Simulation summary

| Compound | Space group | Theory | Cell volume per atom [Å³/atom] |
|---|---|---|---|
| Cd2Pb2SSe3 | Pm, monoclinic | DFT (PBEsol) | 24.5 |
| NbW3 | P4/mmm, tetragonal | PET-OMAD-S (machine-learned potential) | 16.1 |